First-principles data

compound  symmetry  system  method  remark  net magnetic moment [μB per atom]
inverse Heusler Fe₂CoSi  F4̄3m  (110) surface, d_slab = 7.8 Å  optB88-vdW  -  1.33
UPO4Cl  Cmcm  (001) surface, 3.5 Å film  MS-PBEl  -  0.29
MgSc₂MnO₆  R3̄  (112̄0) surface, d_slab = 10.5 Å  HSEsol  -  0.30
Cr2CoB2  P4/mbm  (101) surface, 9.1 Å film  r2SCAN+rVV10  -  0.98
CoRe₂O₈  P3̄m1  nanosheet, 2 layers thick  r2SCAN+rVV10  -  0.27
Fe4CoPt3  I4/mmm  (100) surface, 5.6 Å film  HISS  doubtful: the cells may be in different spin or electronic states, so their differences needn't come from the stated change  2.12
AmI2  P21/c  (001) surface, 15.2 Å film  r2SCAN meta-GGA  -  2.33
Pd₃Ni  I4/mmm  (100) surface, d_slab = 7.6 Å  vdW-DF-cx  -  0.42
CoNi₂Pd₄Sb  P4/mmm  -  DFT (PBEsol)  -  0.45
FeCoNi  Pnma  (001) surface, d_slab = 11.2 Å  r2SCAN meta-GGA  doubtful: the cells may differ in a second way, such as a distortion that only some of them made, so their differences needn't come from the stated change  1.87
Li₂UBr₆  C2/m  -  DFT (PBEsol)  -  0.22
stannite Cu₂FeSnS₄  -  (100) surface, d_slab = 13.5 Å  r2SCAN meta-GGA  not the ground state  0.51
MoSn₂O₆  P4₂/mnm  (001) surface, d_slab = 14.6 Å  HISS  -  0.07
SrFe₂Se₄  I4/m  -  TM  -  0.86
Ta₂Fe₃Co  P6₃/mmc  -  r2SCAN meta-GGA  -  1.36
Gd2O3  -  (11-20) film, about 7 Å thick, with La for the outermost Gd  r2SCAN meta-GGA  -  1.40
CaFeSn3  I4mm  -  DFT-LDA  -  0.27
Sc4VFe3O12  P-1  -  r2SCAN meta-GGA  -  0.75
FePd₆Zn₅  C2/m  (100) surface, d_slab = 19.6 Å  r2SCAN meta-GGA  -  0.30
Zr₃Mn₃Ge₂Si  -  thin (101̄0)-oriented layer, roughly 11 angstroms thick, using the ordered phase's crystallographic axes, outermost germanium atoms replaced by tin  HSE06 hybrid DFT  -  0.92
Fe₅Al₄Si  P4/mmm  (110) surface, d_slab = 4.0 Å  PBEsol+SOC  -  0.90
VPd₃  P6₃/mmc  (0001) surface, d_slab = 8.8 Å  WC  -  0.22
Rb₂RhF₆  P3̄m1  -  r2SCAN meta-GGA  -  0.11
SrFeRuO₆  P312  -  MGGAC  -  0.67